DFT results

[G0W0 from r²SCAN] SrAl₂As₂O₇ (No. 155): computed smallest vertical QP gap minus fundamental QP gap (G₀W₀ without e–h interaction) = 0.06 eV
[G0W0 from r²SCAN] BaGe₂O₅ (No. 64): computed smallest vertical QP gap minus fundamental QP gap (G₀W₀ without e–h interaction) = 0.00 eV